PBEsol run on tetragonal CrGa3 (I4/mmm), in the unit cell of CrAl3 finished: net magnetization = 0.5 μ_B/atom
SevenNet-l3i5 (machine-learned potential) run on rhombohedral Ca3BiO6 (R-3) finished: frequency of the lowest Γ-point optical mode (negative values denote imaginary frequencies) = 131.9 1/cm